## the reaction Co(CH3N(CH3)CH2CHN(CH3)CH3)Cl2* → CoCl2* + CH3N(CH3)CH2CHN(CH3)CH3* on Si-terminated CoSi2(111)
r²SCAN+rVV10//rev-vdW-DF2 results
remark: the same calculation in rev-vdW-DF2 missed its lab check; a bond is so stretched that an adsorbate may be little more than its pieces; the barrier may be far too high, as the path may not begin at the reactant's lowest pose; no saddle was found on the path
energy of the proposed path's top above the adsorbed reactant: 0.92 eV

## surface step AlH2(N(CH3)3)* → AlH(N(CH3)3)* + H* on the Mo(110) surface
rev-vdW-DF2 results
remark: this method missed its lab check; no saddle, as the path falls straight to the products; further bonds break past the saddle
energy of the proposed path's top above the adsorbed reactant: 0.02 eV

## Mo(NH3)Br4* → MoBr4* + NH3* on the Mo/N-terminated β-Mo2N(001) surface
r²SCAN+rVV10//rev-vdW-DF2 results
remark: the same calculation in rev-vdW-DF2 missed its lab check; may include the slab's own magnetism; no saddle was found on the path
energy of the proposed path's top above the adsorbed reactant: 1.25 eV

## the reaction Ru(cyclo[C(CHCH3)CHCHCHCHCH])(chd)* → Ru(chd)* + cyclo[C(CHCH3)CHCHCHCHCH]* on Ru(10-11), chd: 1,3-cyclohexadiene
optB88-vdW//rev-vdW-DF2 results
remark: the same calculation in rev-vdW-DF2 missed its lab check; no saddle, and the path may rise further
energy of the proposed path's top above the adsorbed reactant: 0.39 eV

## Al(CH3)3F* fragmentation step giving Al(CH3)2F* + CH3* on an IrAl(110) slab with an Al/Ir mixed termination
rev-vdW-DF2 results
remark: this method missed its lab check; no saddle was found on the path
energy of the proposed path's top above the adsorbed reactant: 0.01 eV

## SiH2* → SiH* + H* on the Si-terminated tetragonal MoSi2(112) surface
rev-vdW-DF2 results
remark: this method missed its lab check; the surface itself rearranges; no saddle, as the path falls straight to the products
energy of the proposed path's top above the adsorbed reactant: 0.59 eV

## the reaction SiH2F2* → SiHF2* + H* on Si-terminated Mo3Si(110)
r²SCAN+rVV10//rev-vdW-DF2 results
remark: the same calculation in rev-vdW-DF2 missed its lab check; no saddle was found on the path; the top lies below the separated reactants or products
energy of the proposed path's top above the adsorbed reactant: 0.28 eV
energy of the proposed path's top relative to the gas-phase reactant: -1.37 eV

## reaction TiI* → Ti* + I* on Si-terminated C54-TiSi2(111) precovered with 8.8 Si per nm², surface cell area 1.36 nm²
RPBE//rev-vdW-DF2 results
remark: no saddle was found on the path
energy of the proposed path's top above the adsorbed reactant: 0.93 eV
energy of the proposed path's top above the separately adsorbed products: 0.20 eV
energy of the proposed path's top less that on the clean surface, both relative to the gas: 0.10 eV